Computed values

PBE run on C14 YMg2, (10-10) facet, 5.2 Å slab (remark: doubtful: it includes the strain energy of another functional's geometry) finished: surface formation energy = 0.9 J/m²
HSE06@PBE run on wurtzite GaAs [P63mc], (10-10) surface, 10.3 Å film finished: calculated energy gap = 1.7 eV; vs observed: bulk GaAs (cubic, F-43m): band gap = 1.42 eV (direct)